DFT results

We ran PBEsol on HgAg<sub>2</sub>Cl<sub>2</sub>Br<sub>2</sub> [C2, No. 5] (remark: without LO-TO splitting) and found that its top zone-centre optical mode is 222 cm-1.
When La2PSb [P4/mmm] is calculated with HSE06 (remark: without LO-TO splitting), the top zone-centre optical mode is 163 cm-1.
We ran r²SCAN on InMnGaF6 [P312] (-1.5% biaxial strain in the (0001) plane) (remark: without LO-TO splitting) and found that its top zone-centre optical mode is 511 cm-1.
When the indium aluminum phosphide In<sub>3</sub>Al<sub>2</sub>P<sub>5</sub> [I-4m2, No. 119] (under biaxial strain of -2% in the (001) plane) is calculated with PBEsol (remark: without LO-TO splitting), the top zone-centre optical mode is 438 cm-1.
When TlSbS<sub>3</sub> [Cmc2<sub>1</sub>, No. 36] is calculated with PET-OMat-S+D3(BJ) (machine-learned potential) (remark: without LO-TO splitting), the top zone-centre optical mode is 294 cm-1.
When Ba<sub>3</sub>Sb<sub>2</sub>O<sub>8</sub> [R-3m, No. 166] (under biaxial strain of +2.4% in the (0001) plane) is calculated with r²SCAN (remark: without LO-TO splitting), the top zone-centre optical mode is 776 cm-1.
We ran r²SCAN on the indium bromide InBr [Fm-3m, No. 225] (remark: without LO-TO splitting) and found that its top zone-centre optical mode is 44 cm-1.
When the yttrium vanadium germanide YV<sub>2</sub>Ge<sub>2</sub> [I4/mmm, No. 139] is calculated with SevenNet-0 (machine-learned potential) (remark: without LO-TO splitting), the top zone-centre optical mode is 275 cm-1.
When Cs2ZnGeTe4 [I-42m] is calculated with vdW-DF-C09 (remark: without LO-TO splitting), the top zone-centre optical mode is 227 cm-1.
We ran PBEsol on the lead titanium oxide PbTiO<sub>3</sub> [P2<sub>1</sub>/m, No. 11] (under biaxial strain of +1.5% in the (100) plane) (remark: without LO-TO splitting) and found that its top zone-centre optical mode is 795 cm-1. In the lab, unstrained PbTiO3 (tetragonal, P4mm) shows a highest zone-centre phonon of 794 cm⁻¹ (single crystal, A1(LO3) mode, Raman).
We ran r²SCAN+D4 on CuPS<sub>3</sub> [P4<sub>2</sub>/mnm, No. 136] (remark: without LO-TO splitting) and found that its top zone-centre optical mode is 575 cm-1.
We ran CHGNet 0.3.0 (machine-learned potential) on γ-Rh<sub>2</sub>SrAs<sub>2</sub> (uniaxial strain ε = +2.4% along [001]) (remark: without LO-TO splitting) and found that its top zone-centre optical mode is 209 cm-1.
When YCu2Si2 [I4/mmm] is calculated with r²SCAN (remark: without LO-TO splitting), the top zone-centre optical mode is 452 cm-1.
We ran PBEsol on the scandium zirconium oxide ScZr<sub>3</sub>O [Pm-3m, No. 221] (remark: without LO-TO splitting) and found that its top zone-centre optical mode is 471 cm-1.
When intermetallic IrAg<sub>7</sub> [Fm-3m, No. 225] (under biaxial strain of +3% in the (001) plane) is calculated with PBEsol (remark: without LO-TO splitting), the top zone-centre optical mode is 190 cm-1.
When L12 PtMn<sub>3</sub> [Pm-3m, No. 221] (uniaxial strain ε = -1.2% along [110]) is calculated with HSE06 (remark: doubtful: the cells may differ in a second way, such as a distortion that only some of them made, so their differences needn't come from the stated change; without LO-TO splitting), the top zone-centre optical mode is 262 cm-1.
When the lutetium yttrium ruthenium silicide LuYRu<sub>2</sub>Si<sub>2</sub> [P4mm, No. 99] is calculated with PBEsol (remark: without LO-TO splitting), the top zone-centre optical mode is 359 cm-1.
We ran r²SCAN on ScBiSbInO<sub>6</sub> [R3, No. 146] (at a pressure of 8 GPa) (remark: without LO-TO splitting) and found that its top zone-centre optical mode is 701 cm-1.
When RbIO3 [R3m] is calculated with LDA (remark: without LO-TO splitting), the top zone-centre optical mode is 649 cm-1.
We ran PET-OMAD-S+D3(BJ) (machine-learned potential) on SeO<sub>2</sub> [Pmc2<sub>1</sub>, No. 26] (uniaxial strain ε = +2% along [010]) (remark: without LO-TO splitting) and found that its top zone-centre optical mode is 887 cm-1.
We ran PBEsol on Rb2LiOCl [P4/mmm] (remark: without LO-TO splitting) and found that its top zone-centre optical mode is 670 cm-1.
When intermetallic Pd<sub>2</sub>Au [I4/mmm, No. 139] is calculated with r²SCAN (remark: without LO-TO splitting), the top zone-centre optical mode is 186 cm-1.
We ran PET-OMat-S (machine-learned potential) on GaIn<sub>4</sub>AsSb<sub>4</sub> [Imm2, No. 44] (remark: without LO-TO splitting) and found that its top zone-centre optical mode is 196 cm-1.
When Cu<sub>4</sub>Ca<sub>2</sub>Te<sub>3</sub>Se [Cm, No. 8] (at a pressure of 1.5 GPa) is calculated with PBEsol (remark: without LO-TO splitting), the top zone-centre optical mode is 215 cm-1.